When Ga$_3$Ge$_2$PtSr$_3$ [P$\bar{6}$2m, #189] is calculated with N12 (remark: doubtful: it includes the strain energy of another functional's geometry), the formation energy per atom is -0.5 eV atom⁻¹.

We ran r2SCAN on ordered In$_{0.5}$Al$_{0.5}$S [C2/m, #12] (remark: doubtful: it includes the strain energy of another functional's geometry) and found that its formation energy per atom is -1.0 eV atom⁻¹.

When FrRb2Br3 [P-3m1] is calculated with r²SCAN+SOC (remark: doubtful: it includes the strain energy of another functional's geometry), the formation energy per atom is -2.1 eV atom⁻¹.

We ran HSE06 on AlHf$_2$ [P6$_3$/mmc, #194] and found that its formation energy per atom is -0.3 eV atom⁻¹.

We ran r²SCAN-L on Au$_4$CaPt$_2$ [I4/mmm, #139] and found that its formation energy per atom is -0.4 eV atom⁻¹.

We ran r2SCAN on La4Co2PdAuC2 [I4/mmm] and found that its formation energy per atom is -0.5 eV atom⁻¹.

When Ni6Ge2Si [P-62m] is calculated with MACE-MPA-0 (machine-learned potential), the formation energy per atom is -0.4 eV atom⁻¹.

We ran mBEEF on InSc$_2$Se [R$\bar{3}$m, #166] (remark: doubtful: it includes the strain energy of another functional's geometry) and found that its formation energy per atom is -1.1 eV atom⁻¹.